First-principles data

| Compound | Space group | Case | Method | Remark | Result |
|---|---|---|---|---|---|
| otherwise hydrogen-terminated Si(001) 2x1 surface with rebonded SB-type steps | - | reaction GeH3SiH3(g) → GeH3* + SiH3* (dissociative adsorption) at two neighbouring rebonded atoms at a step's foot (bare Si and bare Si), surface supercell of 4.73 nm² | r²SCAN+rVV10 | - | transition-state interatomic distance of the Ge–Si bond made in the reaction 3.09 Å; d(Si–Si) at the TS (bond formed) 2.66 Å; d(Ge–Si) at the TS (bond cleaved) 2.44 Å; lower-bound estimate of the transition structure's imaginary frequency 137 cm⁻¹ |
| the gas-phase reaction MgCp2(NHMe2) → MgCp2 + HNMe2 | - | - | a collision-limit estimate on ωB97M-V//PBE0-D3(BJ) | not checked against measurements; at the collision or kT/h limit | log10 of the upper limit to the high-pressure-limit rate constant (s⁻¹) at 300 °C 13.1 |
| cubic Ge | Fd-3m, #227 | interstitial sodium at a coherent (111) twin boundary, charge q = +1, vs. its ground-state bulk site | r²SCAN (VASP) | not checked against measurements | segregation energy at a site with 6 germanium neighbours, 0.0 Å from the fault centre -0.543 eV; segregation energy at a site with 4 germanium neighbours, 2.9 Å from the fault centre -0.021 eV; segregation energy at a site with 4 germanium neighbours, 3.7 Å from the fault centre -0.014 eV; segregation energy at a site with 4 germanium neighbours, 7.0 Å from the fault centre 0.000 eV |
| Cl-terminated α-cristobalite SiO2(101) (4.9 Cl/nm²) | - | reaction Mo(CO)6 → Mo(CO)5* + CO, supercell area of 1.63 nm² | ωB97M-V//r²SCAN+rVV10 | not checked against measurements | reaction energy before product desorption, relative to the separated reactants 0.59 eV; overall reaction energy, separated reactants to separated products 0.78 eV; energy of desorption of the volatile product 0.19 eV |
| InF3 surface with (01-12) orientation | - | reaction In* + 3 F* + 3 SiBr4(g) → In vacancy + InBr3(g) + 3 SiFBr3(g) at a top In atom (originally bonded to 6 F), cell area 1.17 nm² | RPBE//r²SCAN+rVV10 | r2SCAN+rVV10 missed its lab check on which materials etch | overall energy of reaction per atom etched -0.35 eV |
| CH2CH(C)O* → CHCH(C)O* + H* on Mo(111) | - | - | r²SCAN+rVV10//rev-vdW-DF2 | the same calculation in rev-vdW-DF2 missed its lab check | E_TS − E_IS, with the adsorbed reactant as initial state 0.70 eV |
| a-In–Ga–Zn–O with cation ratio In:Ga:Zn = 4:2:3 | - | Ga atom (bonded to 5 O at 1.79 to 2.02 Å), defect-free, melt-quenched sample 4 | HSE06 on r²SCAN geometries | such values missed their lab check; a learned potential made the glass | C_Q (e²qQ/h) of ⁷¹Ga -20.7 MHz |
| rhombohedral ZnInGaO4 | R3m, #160 | tantalum incorporated on the zinc sublattice (Ta_Zn), single-mode RTA at T = 300 K, ordered approximant, net defect charge +3 e, 1×10²⁶ defects/m³, e-ph scattering omitted | HSE06 (partly with r²SCAN force constants) + T-matrix and Boltzmann transport | the same calculation in r2SCAN missed its lab check on dopants that give free carriers; the defect's scattering is probably a little low; the real, disordered material conducts heat much less well | phonon frequency f_50 at 50% of the accumulated κ_ph 1.3 THz; MFP below which phonons contribute 50% of the lattice thermal conductivity 280 nm |
| a shorted capacitor of wurtzite Al0.67Sc0.33N (0001) between Mo(110) electrodes | - | 6 cation planes thick, ordered alloy with zigzag chains of the rarer cation, bcc Mo strained to fit the film, abrupt single-domain model | r²SCAN+rVV10 | not checked against measurements | lower principal misfit strain in the electrode fitted to the film (+ tensile, − compressive) -4.3 %; maximum in-plane principal strain applied to the electrode to match the film (positive for tension) 3.6 % |
| an interstitial O2 molecule in amorphous In-Ga-Zn oxide (In:Ga:Zn = 1:2:1) | - | charge 0, as a triplet O2 molecule, with O bonded to Zn at 2.37 Å, and O bonded to no metal | r2SCAN meta-GGA | a learned potential made the glass | r(O–O) 1.211 Å; ω_max of the defect (harmonic, host fixed) 1529 cm⁻¹; mean Bader charge on those oxygen atoms -0.07 e |
| a-In–Ga–Zn–O with cation ratio In:Ga:Zn = 1:1:2 | - | Zn atom (neighbours O at 1.95, 1.97, 1.98 and 2.00 Å; nearest metal Zn at 2.64 Å), defect-free, melt-quenched sample 6 | HSE06 ΔSCF on r²SCAN geometries | not checked against measurements; a learned potential made the glass | Zn 2p core-level shift (CLS) from the mean Zn binding energy in the pristine film -0.31 eV |
| gaseous Mo(CO)5 | - | name: pentacarbonylmolybdenum | ωB97M-V//ωB97X-D3(BJ) | not checked against measurements | electron affinity (vertical) 1.58 eV; adiabatic electron affinity E_ea 1.77 eV; anion VDE 2.02 eV |
| gaseous Zr(C6H7N2)2(NMe2)2 (C6H7N2 has SMILES CN=c1cccc[n-]1) | - | from the crystal with space group Fdd2, 2 formula units per primitive cell, hypothetical packing copied from the Ti analogue | rev-vdW-DF2 | - | dipole moment 1.06 D; mean r(Zr–N) 2.221 Å |
| Al | Fm-3m | interstitial B | RPBE + defect scattering theory | - | residual resistivity per atomic percent in the dilute limit 2.70 μΩ cm per at.% |
| a-In–Ga–Zn–O with cation ratio In:Ga:Zn = 2:1:1 | - | O atom (bonded to 1 In, 1 Ga and 2 Zn at 1.88 to 2.37 Å), defect-free, melt-quenched sample 6 | r²SCAN with semicore states | such values missed their lab check; a learned potential made the glass | ¹⁷O quadrupole coupling C_Q (eQV_zz/h) 2.72 MHz |
| single Mn atom on freestanding 1T-SnS2 monolayer with one S vacancy in the top S layer | - | - | HSE06+rVV10 on r²SCAN+rVV10 geometries | the same calculation in r2SCAN+rVV10 missed its lab check | saddle-point energy for permeation relative to the free atom -1.31 eV; transition-state energy of through-layer migration, adatom on the pristine layer as reference 1.52 eV |
| zincblende SiGe | F-43m, #216 | rhodium incorporated on the silicon sublattice (Rh_Si), ordered alloy, ground-state structure in each charge state | r2SCAN meta-GGA | the same atoms are lower as another defect; the spin is unsure; not checked against measurements | lowest diagonal component of the elastic dipole tensor in its principal axes, for charge state -1 and a Fermi level at the valence band edge (positive if it swells the crystal) -7.0 eV; second-largest principal value of the elastic dipole tensor P_ij at q = -1 with the Fermi level at the valence band edge (positive sign for expansion) -5.7 eV; P_max(q = -1, E_F = E_VBM), largest eigenvalue of the elastic dipole tensor (positive = expansion) 9.8 eV |
| surface reaction CH2C(ads) + O(ads) → CHC(ads) + OH(ads) on Rh(211) | - | - | optB88-vdW//rev-vdW-DF2 | the same calculation in rev-vdW-DF2 missed its lab check | activation energy E_a (reference: reactants adsorbed separately) 1.18 eV |
| a 5-layer stack of WSe2 in AbA BcB CbC BcB CaC stacking | - | sites lettered from the bottom, anions in capitals | DFT-LDA | not checked against measurements | perpendicular separation of neighbouring atomic planes across the gap between layers 1 and 2 from the bottom 3.081 Å; perpendicular separation of neighbouring atomic planes across the gap between layers 2 and 3 from the bottom 3.072 Å; perpendicular separation of neighbouring atomic planes across the gap between layers 3 and 4 from the bottom 3.074 Å; perpendicular separation of neighbouring atomic planes across the gap between layers 4 and 5 from the bottom 3.083 Å |
| gaseous GeMe3Br | - | name: bromotrimethylgermane | binary-encounter-Bethe (BEB) theory on Hartree-Fock orbitals with an ωB97M-V threshold | not checked against measurements | maximum total electron-impact ionization cross section 16.3 Å²; E(σ_max) for electron-impact ionization 67 eV |
| wurtzite GaN alloyed with Ca and Sn at 16.7% and 16.7% of the cation sites, respectively | - | 0 GPa, Ga32Ca8Sn8N48 quasirandom supercell, single configuration | r²SCAN+rVV10 | not checked against measurements | lattice parameter a 3.329 Å; c 5.351 Å |
| amorphous Al2O3 surface bearing 7.2 OH groups per nm² | - | reaction O-H* + SnCl4 → O-SnCl3* + HCl, 1.11 nm² slab cell, gas phase at 10 Pa | transition-state theory on ωB97M-V//r²SCAN+rVV10 | r2SCAN+rVV10 missed its lab check on sticking probabilities; one patch of a glass that a learned potential made; other bonds change too; the products lie above the transition state; the slab has a lower form | Arrhenius activation energy at 250 °C, relative to the adsorbed state 0.62 eV; log10 k_fwd (k_fwd in s⁻¹, adsorbed reactant) at 250 °C 5.5; log10 of the reactive sticking probability at 250 °C 0.0 |
| the gas-phase dissociation GeMeF⁻ → GeMe⁻ + F | - | - | ωB97M-V//ωB97X-D3(BJ) | not checked against measurements | ΔE_diss(0 K) 5.32 eV |
| bare RuAl(110) | - | F atom (bonded to Mo, and to Al of the surface; F-Mo 2.26 Å, F-surface Al 1.81 Å; one of 2 alike) of intact adsorbed MoF6, coverage 1.00 per nm² | r²SCAN ΔSCF on r²SCAN+rVV10 geometries | not checked against measurements; partly dissociated, with a bond stretched by over 18%; at best metastable, as a reacted form is lower | F 1s binding energy shift relative to F bonded to Mo in gas-phase MoF6 (work function of the adsorbate-free surface added) -4.16 eV; F 1s CLS in the initial-state approximation, relative to F bonded to Mo in gas-phase MoF6, after addition of the adsorbate-free slab's work function -1.78 eV; screening term in ΔE_B(F 1s) relative to Mo-bound F in MoF6(g), with the adsorbate-free work function φ added to the Fermi-referenced E_B -2.38 eV |